Computed values

| Compound | Symmetry | Method | Result |
|---|---|---|---|
| Pr12Pt7In | I4/mcm | DFT-r2SCAN | Vzz at the In nucleus 11.2 ×10²¹ V/m²; In-site field-gradient asymmetry parameter 0.00; magnitude of e²qQ/h at the In site 209 MHz; highest pure quadrupole resonance frequency of indium 34.9 MHz |
| YZrAl2 | Pmmm | DFT-r2SCAN | Vzz at the Y nucleus 6.95 ×10²¹ V/m²; Y-site field-gradient asymmetry parameter 0.71; Vzz at the Zr nucleus -5.54 ×10²¹ V/m²; Zr-site field-gradient asymmetry parameter 0.00; magnitude of e²qQ/h at the Zr site 23.6 MHz; highest pure quadrupole resonance frequency of zirconium 7.08 MHz |